orthorhombic CsEuSiS₄ (space group P2₁2₁2₁, orthorhombic)
functional: r2SCAN+rVV10
300 K effective density of valence-band states NV: 1.3e+20 per cm³
VB1–VB2 splitting in the spin channel of the VBM: 0.00 eV
E_VBM − E_VBM(opposite spin): 0.20 eV